Simulation summary

Nb8PdSi2Sb4 (space group I-42m) by r2SCAN meta-GGA -> electrons per atom (filled shells, Sb 5s) 1.4, band centre from the Fermi level (filled shells, Sb 5s) -10.73 eV, electrons per atom (filled shells, Sb 5p) 3.4, band centre from the Fermi level (filled shells, Sb 5p) -4.13 eV